First-principles data

At the DFT-PBEsol level, wurtzite AlN co-doped with Zn (16.7% of cation sites) and Hf (16.7% of cation sites) (single-domain (0001) epitaxial film, +1% biaxial strain, alloy modeled by one Al32Zn8Hf8N48 SQS) (remark: not checked against measurements) shows a second-order elastic constant C11 of 292 GPa, a second-order elastic constant C12 of 132 GPa, a second-order elastic constant C13 of 120 GPa, a second-order elastic constant C33 of 220 GPa and a second-order elastic constant C44 of 92 GPa. At the ωB97X-D3(BJ) level, the transition state of the gas-phase reaction Hf(MeCp)2(CH3)2 + cyclo[CH2SiH2CH2SiH2] → Hf(CH2SiH2CH2SiH2CH3)(MeCp)2(CH3) (singlet path; second reactant: a molecular model of a carbosilane ring of two Si; surface modeled: a low-k organosilicate) (remark: another of the model's groups binds in the highest saddle, which may lie too low) shows a r(Hf–C) for the bond being broken of 2.60 Å, a breaking-bond Hf-C MBO of 0.55, a r(Si–C) for the bond being broken of 2.02 Å, a breaking-bond Si-C MBO of 0.74, a Hf···C separation in the nascent bond of 2.53 Å and a forming-bond Hf-C Mayer BO of 0.45. At the ωB97X-D3(BJ) level, the vapor-phase conversion of MoF5 and Al(CH3)3 into Mo(CH3)F4 and Al(CH3)2F by exchange of ligands shows a ΔrS(298 K, 1 bar) of 8.1 J/(mol K) and a ZPE correction to ΔH_rxn of 3.2 kJ/mol. According to r2SCAN ΔSCF on r2SCAN+rVV10 geometries, a C atom (bonded to 3 H and C; C-C 1.51 Å) of intact adsorbed acetone on pristine molybdenum (110) substrate (surface coverage 0.89 nm⁻²) (remark: not checked against measurements) has a core-level C 1s binding-energy shift (relative to C bonded to 3 H and C in gaseous acetone, after adding the adsorbate-free surface's work function) of -1.92 eV, an initial-state part of the C 1s shift (relative to C bonded to 3 H and C in gaseous acetone, after adding the adsorbate-free surface's work function) of 0.53 eV and a final-state (screening) part of the C 1s shift (relative to C bonded to 3 H and C in gaseous acetone, after adding the adsorbate-free surface's work function) of -2.45 eV. At the TASK on r2SCAN+rVV10 geometries level, the Pt(001)/w-Al0.67Sc0.33N(0001)/Pt(001) capacitor in short circuit (single-domain ordered-alloy slab with 8 cation planes, minority cations forming zigzag chains, fcc platinum strained to fit the slab, atomically abrupt interfaces) (remark: not checked against measurements; the electrode is strained by up to 5.8%) shows an electric field across the film thickness (negative when opposing the polarisation) of 1.2 MV/cm. At the binary-encounter-Bethe (BEB) theory on Hartree-Fock orbitals with an ωB97M-V threshold level, gaseous MnH(CO)2 (name: dicarbonylhydridomanganese) (remark: not checked against measurements; Hartree-Fock's electronic state may differ from DFT's; a ground state's spin is unsure) shows an electron collisional ionisation rate coefficient in a Maxwellian plasma with kT_e = 2 eV of 4.6e-16 m³/s, an electron collisional ionisation rate coefficient in a Maxwellian plasma with kT_e = 3 eV of 2.5e-15 m³/s, an electron collisional ionisation rate coefficient in a Maxwellian plasma with kT_e = 5 eV of 1.2e-14 m³/s and an electron collisional ionisation rate coefficient in a Maxwellian plasma with kT_e = 10 eV of 5.8e-14 m³/s. At the HISS level, a threefold-coordinated Si atom (O_3≡Si•) near the interface of SiO2 on Si(001) (model 4) (depth in a-SiO2 = 3.8 Å, relative to interface 1) (remark: one site in one model; the same calculation in HSE06 missed its lab check) shows a Hubbard U of the defect level, U_eff, with q = 0 as the middle charge state of 1.08 eV. According to DFT-r2SCAN, Hf substituting for Ru at the (111) coherent twin boundary in ruthenium [Fm-3m, No. 225] has a hafnium Bader net charge at the nearest site to the fault plane of 1.62 e, a distance between hafnium and its closest atom, for Hf on the site nearest the fault plane of 2.714 Å, a net atomic charge of Hf from Bader analysis, far from the fault of 1.63 e, a shortest bond length of Hf in the bulk-like region away from the fault of 2.751 Å and a V_rel (far from the fault) of 6.9 Å^3.